First-principles data

[ωB97M-V/C-PCM//B3LYP-D4] F⁻-induced Y–O bond scission in the Y2O3 model cluster YCl2(H2O)-OY(OH)2(H2O) in water, 1 M etchant, 3 extra explicit solvent waters, competing path to the lowest found, bond from metal to incoming group forms first (remark: this method missed its lab check; the metal has fewer neighbors than in many solids, so may react far more easily than its film; the metal may hold too few waters; ωB97M-V's barriers on metals are below measured ones; forms with a further bridge, which can be much lower, were left out): ΔG‡(25 °C, largest rise from reactants or any earlier minimum) = 70.9 kJ mol⁻¹
[PBE0-D3(BJ)/SMD//B3LYP-D4] Ge–O bond cleavage in Ge(OH)2F-OGe(OH)3 (a cluster model of GeO2) by OH⁻ in aqueous solution, 3 additional explicit waters, etchant concentration 1 mol/L, associative mechanism, alternative to the lowest-energy path located (remark: this method missed its lab check): ΔG‡(25 °C, largest rise from reactants or any earlier minimum) = 57.3 kJ mol⁻¹
[ωB97M-V/SMD//B3LYP-D4] Si–O bond cleavage in SiF3-OSi(OH)F2 (a cluster model of SiO2) by HF in aqueous solution, associative pathway, 3 additional explicit waters, etchant concentration 1 mol/L (remark: this method missed its lab check): ΔG‡(25 °C, largest rise from reactants or any earlier minimum) = 20.8 kJ mol⁻¹, log10 of the pseudo-first-order Eyring rate constant per bond in s⁻¹ at 25 °C and 1 mol/L etchant = 9.2, log10 of the dilute-limit bimolecular TST rate constant per bond in M⁻¹ s⁻¹ at 25 °C = 9.2
[ωB97M-V/SMD//B3LYP-D4] aqueous oxidation of the Si-Si bond of SiH2(OH)-SiH2CH3 (a cluster model of carbon-doped silicon) by H2O2, 3 additional explicit water molecules, 1 M etchant, single-step oxidation, alternative to the lowest pathway found (remark: this method missed its lab check): ΔG‡(25 °C, largest rise from reactants or any earlier minimum) = 128.4 kJ mol⁻¹
[ωB97M-V/SMD//B3LYP-D4] In–Sb bond cleavage in In(OH)2(H2O)-SbH2 (a cluster model of InSb) by H3PO4 in aqueous solution, with 3 extra explicit water molecules and 1 M etchant, route where the new group first attaches to the metal (remark: this method missed its lab check; the metal has fewer neighbors than in many solids, so may react far more easily than its film; the metal may hold too few waters; ωB97M-V's barriers on metals are below measured ones): ΔG‡(25 °C, largest rise from reactants or any earlier minimum) = 121.2 kJ mol⁻¹, log10 of the pseudo-first-order Eyring rate constant per bond in s⁻¹ at 25 °C and 1 mol/L etchant = -8.4
[ωB97M-V/C-PCM//B3LYP-D4] NH3-assisted hydrolysis of the Si–N bond in the silicon nitride cluster model Si(OH)3-NH2 in aqueous solution, associative pathway, 3 additional explicit waters, etchant concentration 1 mol/L (remark: this method missed its lab check; ωB97M-V's Si-N barriers are far below those from measured etch rates): ΔG‡(25 °C, largest rise from reactants or any earlier minimum) = 53.7 kJ mol⁻¹, log10 of the pseudo-first-order Eyring rate constant per bond in s⁻¹ at 25 °C and 1 mol/L etchant = 3.4
[r²SCAN-D4/SMD//B3LYP-D4] aqueous cleavage of the Si-O bond of Si(CH3)3-OSi(OH)3 (a cluster model of a silylated oxide or low-k film) by water (helped by H2SO4), direct mechanism with no adduct intermediate, 3 additional explicit waters, preformed etchant complex at 1 mol/L (remark: this method missed its lab check): ΔG‡(25 °C, largest rise from reactants or any earlier minimum) = 90.2 kJ mol⁻¹, log10 of the Eyring rate constant per bond (s⁻¹) at 25 °C and 1 M preassociated etchant = -3.0
[ωB97M-V/SMD//B3LYP-D4] Si(OH)3-SiH3 + HO2⁻ reaction in water (Si–Si bond oxidation, silicon cluster model), 2 additional explicit water molecules, 1 M etchant, stepwise oxidation (remark: this method missed its lab check): ΔG‡(25 °C, largest rise from reactants or any earlier minimum) = 29.9 kJ mol⁻¹, log10 of the pseudo-first-order Eyring rate constant per bond in s⁻¹ at 25 °C and 1 mol/L etchant = 7.6, log10 of the dilute-limit bimolecular TST rate constant per bond in M⁻¹ s⁻¹ at 25 °C = 8.9
[PBE0-D3(BJ)/SMD//B3LYP-D4] splitting of GeH3-OH at its Ge-O bond by HF2⁻ dissolved in water, 3 additional explicit waters, etchant concentration 1 mol/L, associative mechanism, alternative to the lowest-energy path located (remark: this method missed its lab check; rough, as a constrained structure stands in for a saddle): ΔG‡(25 °C, largest rise from reactants or any earlier minimum) = 64.0 kJ mol⁻¹
[ωB97M-V/SMD//B3LYP-D4] aqueous-phase scission by HF of the phosphorus–oxygen bond in PO(OH)2-OSi(OH)3 (a cluster representing phosphorus-doped silica glass), 3 additional explicit waters, etchant concentration 1 mol/L, associative mechanism, alternative to the lowest-energy path located (remark: this method missed its lab check): ΔG‡(25 °C, largest rise from reactants or any earlier minimum) = 110.9 kJ mol⁻¹
[LC-ωPBE-D3(BJ)/SMD//B3LYP-D4] aqueous oxidation of the Ge-Si bond of GeH-Si at a corner of a ten-atom cage cut from silicon and capped with H, as on a (111) face, with Si elsewhere (a cluster model of SiGe) by peracetic acid, 3 additional explicit water molecules, 1 M etchant, single-step oxidation, alternative to the lowest pathway found (remark: this method missed its lab check; ωB97M-V's barriers for Ge and SiGe are far above those from measured etch rates): ΔG‡(25 °C, largest rise from reactants or any earlier minimum) = 137.2 kJ mol⁻¹
[ωB97M-V/SMD//B3LYP-D4] Si–O bond cleavage in Si(OH)3-OSi(OH)3 (a cluster model of SiO2) by OH⁻ in aqueous solution, 3 additional explicit waters, etchant concentration 1 mol/L, associative mechanism, alternative to the lowest-energy path located (remark: this method missed its lab check): ΔG‡(25 °C, largest rise from reactants or any earlier minimum) = 53.8 kJ mol⁻¹
[ωB97M-V/C-PCM//B3LYP-D4] aqueous oxidation of the Si-Si bond of SiH(OH)-SiH2 in the ring SiH(OH)(SiH2)3 (a cluster model of amorphous silicon) by HO2⁻, 3 additional explicit water molecules, 1 M etchant, stepwise oxidation (remark: this method missed its lab check): ΔG‡(25 °C, largest rise from reactants or any earlier minimum) = 23.6 kJ mol⁻¹, log10 of the pseudo-first-order Eyring rate constant per bond in s⁻¹ at 25 °C and 1 mol/L etchant = 8.7
[ωB97M-V/SMD//B3LYP-D4] aqueous reaction of HF with B(OH)F-OSi(OH)3 (a model cluster for borosilicate glass) that breaks the B–O bond, 3 additional explicit waters, etchant concentration 1 mol/L, associative mechanism, alternative to the lowest-energy path located (remark: this method missed its lab check): ΔG‡(25 °C, largest rise from reactants or any earlier minimum) = 51.2 kJ mol⁻¹
[ωB97M-V/C-PCM//B3LYP-D4] F⁻-mediated hydrolysis of the Si–O linkage in the SiO2 model compound Si(OH)3-OSiH3 under aqueous conditions, associative pathway, 3 additional explicit waters, etchant concentration 1 mol/L (remark: this method missed its lab check): ΔG‡(25 °C, largest rise from reactants or any earlier minimum) = 65.9 kJ mol⁻¹, log10 of the pseudo-first-order Eyring rate constant per bond in s⁻¹ at 25 °C and 1 mol/L etchant = 1.3
[ωB97M-V/C-PCM//B3LYP-D4] silicon–fluorine bond hydrolysis in Si(OH)2F-F by liquid water, associative route in pure H₂O, 3 explicit waters in addition to the reactants (remark: this method missed its lab check): ΔG‡(25 °C, largest rise from reactants or any earlier minimum) = 55.6 kJ mol⁻¹, log10 of the pseudo-first-order Eyring rate constant per bond in s⁻¹ at 25 °C in pure water = 3.1